Compound & Symmetry & Case & Theory & E$_{vac}$ − E$_{CBM}$ [eV] \\
\hline
Al2PAs & Pca21 & (100) surface, 6.8 Å film & SCAN & 3.88 \\